{"compound": "amorphous HfO₂ with 6.7 OH/nm²", "system": "reaction O-[C3H7Cl2Si]* + HfCl4 → O-HfCl3* + [C3H7Cl2Si]Cl* at a full inhibitor layer of trichloro(propyl)silane (bound by Si(nPr)Cl3 + H* → SiC3H7Cl2* + HCl; 2.5 per nm²), less one molecule per cell,, 1.19 nm² surface unit cell", "method": "HSE06-D3(BJ)//r2SCAN+rVV10", "remark": "not checked against measurements; an unconfirmed saddle; one patch of a glass that a learned potential made", "transition-state energy (relative to the separated reactants) [eV]": -0.58, "activation barrier (from the adsorbed state) [eV]": 1.56}
{"compound": "amorphous SiO₂ with 4.1 OH/nm²", "system": "reaction O-[C3H9Si]* + ZrCp(NMe2)3 → O-Zr(C5H5)(NMe2)2* + [C3H9Si]NMe2 (ZrCp(NMe2)3 = (cyclopentadienyl)tris(dimethylamido)zirconium) at a full inhibitor layer of (dimethylamino)trimethylsilane (bound by SiMe3(NMe2) + H* → SiC3H9* + C2H7N; 2.8 per nm²), less one molecule per cell,, 1.45 nm² surface unit cell", "method": "HSE06-D3(BJ)//r2SCAN+rVV10", "remark": "not checked against measurements; one patch of a glass that a learned potential made; the slab has a lower form", "reaction energy (from the separated reactants to the separated products) [eV]": 0.24}
{"compound": "bare TiN(100) surface", "system": "Mo(CO)6 adsorbed on a full inhibitor layer of thiophene (bound by thiophene → C4H3S* + ½ H2; 3.9 per nm²), 1.78 nm² surface unit cell", "method": "r2SCAN+rVV10", "remark": "not checked against measurements; its electronic state is in doubt", "molecular adsorption energy (negative if bound) [eV]": -0.62}
{"compound": "bare W(110)", "system": "reaction C7H18NSi* + H2O → SiMe3(NEt2) + OH* at a full inhibitor layer of (diethylamino)trimethylsilane (bound by SiMe3(NEt2) → SiC7H18N* + ½ H2; 2.0 per nm²), 1.48 nm² cell", "method": "r2SCAN+rVV10", "remark": "this method missed its lab check on layers' densities and losses", "activation barrier (from the adsorbed state) [eV]": 0.99, "transition-state energy (relative to the separated reactants) [eV]": 0.67, "reaction energy (from the separated reactants to the adsorbed products) [eV]": -0.81, "reaction energy (from the separated reactants to the separated products) [eV]": 0.07, "reaction energy (from the separated reactants to the separated products, with the surface annealed) [eV]": -0.06, "desorption energy of the gaseous product [eV]": 0.88}
{"compound": "bare (0001) face of ruthenium", "system": "reaction Ru(tmm)(CO)3 → Ru(tmm)(CO)2* + CO* (Ru(tmm)(CO)3 = tricarbonyl(trimethylenemethane)ruthenium) at a full inhibitor layer of FC6H4NH2 (bound by FC6H4NH2 → C6H5NF* + ½ H2; 2.5 per nm²), less one molecule per cell,, 1.57 nm² surface unit cell, gas-phase pressure of 10 Pa", "method": "transition-state theory on rev-vdW-DF2//r2SCAN+rVV10", "remark": "not checked against measurements; from a constrained structure, not a true saddle; the top may be a constrained point on the way into the layer; with estimated vibrations", "Arrhenius activation energy of the reaction from the adsorbed state (250 °C) [eV]": 0.32, "log10 of the rate constant of the reaction from the adsorbed state in s⁻¹ (250 °C)": 10.4, "log10 of the reverse rate constant in s⁻¹ (250 °C)": -15.0, "log10 of the reaction probability per collision (250 °C)": -5.5}